r2SCAN+rVV10 predicts that Zn2SiO4 in R-3 has a lowest zone-center optical phonon frequency of 72 cm^-1 and a maximum zone-center phonon frequency with LO-TO splitting of 1011 cm^-1.